DFT results

| formula | system | functional | shortest Co-Rh contact [Å] | cobalt solute charge by Bader partitioning [e] | segregation-induced normal expansion of the grain boundary, relative to the undecorated boundary [Å] | μ(Co solute) [Bohr magnetons] |
|---|---|---|---|---|---|---|
| Co-doped Σ7 (321)[-111] symmetric tilt grain boundary of fcc Rh | substitutional at Rh site, 3.7 solute atoms/nm² | DFT (r2SCAN) | 2.40 | 0.40 | -0.11 | 2.08 |